{"compound": "HfO2:(Ba,Nb) in the polar Pca2₁ phase, on 3.12% and 6.25% of cation sites respectively", "system": "stress-free cell, one SQS of composition Hf29Nb2BaO64, uniform +P to -P reversal, polar ↔ spacer layers", "method": "DFT-PBEsol", "remark": "not checked against measurements", "E_reversed − E_initial (dopants fixed in place) [meV per formula unit]": -1.0, "ferroelectric polarization Ps along c, half of the total reversal 2P_s [μC/cm2]": 54.2}
{"compound": "Hf0.5Zr0.5O2:(Sc,P) in the polar Pca2₁ phase, on 3.12% and 3.12% of cation sites respectively", "system": "stress-free cell, one SQS of composition Hf15Zr15ScPO64, uniform +P to -P reversal, polar ↔ spacer layers", "method": "DFT (LDA)", "remark": "not checked against measurements", "E_reversed − E_initial (dopants fixed in place) [meV per formula unit]": -3.5, "ferroelectric polarization Ps along c, half of the total reversal 2P_s [μC/cm2]": 50.8}